{"formula": "ZnO", "case": "(V_O + Ag_Zn) complex, charge 0, spin 1/2, about Cs symmetry, nucleus: O with 4 Zn at 1.94 to 2.01 Å, 4.06 Å from the atom with the most spin, mean of 2 alike", "xc": "hybrid DFT (HSE06)", "remark": "this charge is never the stable one", "p-projected spin magnetization within the atom's PAW sphere [electrons]": 0.021}
{"formula": "quartz (SiO2)", "sg": "P3221", "case": "Bi_Si defect, charge 0, spin 1/2, about C1 symmetry, nucleus: O with 2 Si at 1.59 to 1.60 Å, 2.54 Å from the atom with the most spin", "xc": "hybrid DFT (HSE06)", "p-projected spin magnetization within the atom's PAW sphere [electrons]": 0.011}
{"formula": "m-ZrO2", "case": "(F_i + Ge_Zr) complex, charge 0, spin 1/2, about C1 symmetry, nucleus: O with 1 O at 2.07 Å and 3 Zr at 2.21 to 2.25 Å, part of the defect and with the most spin", "xc": "hybrid DFT (HSE06)", "remark": "a lower, rearranged state exists", "p-projected spin magnetization within the atom's PAW sphere [electrons]": 0.524}
{"formula": "sinoite (Si2N2O)", "case": "(P_Si + C_N) complex, charge +1, spin 1/2, about C1 symmetry, nucleus: N with 3 Si at 1.71 to 1.74 Å, 2.84 Å from the atom with the most spin", "xc": "hybrid DFT (HSE06)", "p-projected spin magnetization within the atom's PAW sphere [electrons]": 0.021}
{"formula": "β-Ga2O3", "sg": "C2/m", "case": "(Zn_Ga + Al_Ga) complex, charge +1, spin 1, on the Ga site with 4 O at a mean 1.84 Å and the Ga site with 6 O at a mean 2.00 Å, about C1 symmetry, nucleus: O with 1 Ga at 1.92 Å, 1 Al at 1.97 Å and 1 Zn at 2.02 Å, with the most spin", "xc": "hybrid DFT (HSE06)", "p-projected spin magnetization within the atom's PAW sphere [electrons]": 0.598}
{"formula": "rutile TiO2", "case": "Cr_Ti defect, charge 0, spin 1, about C2 symmetry, nucleus: O with 2 Ti at 1.93 to 1.96 Å and 1 Cr at 1.94 Å, 1.94 Å from the atom with the most spin, mean of 2 alike", "xc": "hybrid DFT (HSE06)", "p-projected spin magnetization within the atom's PAW sphere [electrons]": -0.004}
{"formula": "rutile SnO2", "sg": "P42/mnm", "case": "(Nb_Sn + Al_Sn) complex, charge +1, spin 1/2, about Cs symmetry, nucleus: O with 1 Al at 1.93 Å and 2 Sn at 2.10 Å, 2.69 Å from the atom with the most spin, mean of 2 alike", "xc": "hybrid DFT (HSE06)", "p-projected spin magnetization within the atom's PAW sphere [electrons]": 0.040}
{"formula": "monoclinic InGaZnO4", "sg": "P2/m", "case": "(N_O + N_O) complex, Ga and Zn ordered in rows, charge +2, spin 1, on the O site with 2 Ga and 2 Zn at a mean 1.99 Å and the O site with 3 In and 1 Zn at a mean 2.12 Å, about C1 symmetry, nucleus: N with 1 N at 1.29 Å, 1 Zn at 2.01 Å and 1 In at 2.22 Å, part of the defect and with the most spin", "xc": "hybrid DFT (HSE06)", "remark": "the ground state is unsure", "p-projected spin magnetization within the atom's PAW sphere [electrons]": 0.638}
{"formula": "AlN", "case": "K_Al defect, charge +1, spin 3/2, about C3v symmetry, nucleus: N with 3 Al at 1.89 to 1.91 Å and 1 K at 2.33 Å, with the most spin, mean of 3 alike", "xc": "hybrid DFT (HSE06)", "remark": "a state with opposed spins is lower; the ground state is unsure", "p-projected spin magnetization within the atom's PAW sphere [electrons]": 0.523}
{"formula": "InP", "case": "(S_P + O_P) complex, charge +1, spin 1/2, about Cs symmetry, nucleus: O with 4 In at 2.30 to 2.31 Å, part of the defect, 2.31 Å from the atom with the most spin", "xc": "hybrid DFT (HSE06)", "remark": "this charge is never the stable one", "p-projected spin magnetization within the atom's PAW sphere [electrons]": -0.019}
{"formula": "alpha-Al2O3", "sg": "R-3c", "case": "C on O's site next to Ca on Al's site, charge -1, spin 1, about C1 symmetry, nucleus: O with 4 Al at 1.85 to 1.97 Å, 2.66 Å from the atom with the most spin", "xc": "hybrid DFT (HSE06)", "p-projected spin magnetization within the atom's PAW sphere [electrons]": 0.032}
{"formula": "rutile GeO2", "sg": "P42/mnm", "case": "Al on Ge's site next to Al on Ge's site, charge 0, spin 1, about Cs symmetry, nucleus: O with 3 Ge at 1.89 to 1.90 Å, 4.84 Å from the atom with the most spin, mean of 2 alike", "xc": "hybrid DFT (HSE06)", "p-projected spin magnetization within the atom's PAW sphere [electrons]": 0.024}